[SevenNet-l3i5 (machine-learned potential)] Hg2Zn4Se3Te3 in P3m1: formation energy = -0.42 eV atom⁻¹
[PW91] MnZnS2 in Cm (remark: doubtful): harmonic average of the effective mass of holes over crystal directions = 0.958 m_0